First-principles data

r2SCAN meta-GGA gives Fe on Si's site at the Si core of the basal 90° Shockley partial in SiC [P63mc] (4H polytype, Burgers vector 1/3⟨1-100⟩, line along ⟨11-20⟩, glide plane (0001), core structure: glide set, with the double-period reconstruction, one defect per 12.3 Å of line) (remark: this method missed its lab check in Si) a binding energy to the dislocation (positive = attractive) at a Fermi level 0.48 eV above the VBM of 2.09 eV and a binding energy to the dislocation (positive = attractive) at a Fermi level 2.4 eV above the VBM of 1.11 eV.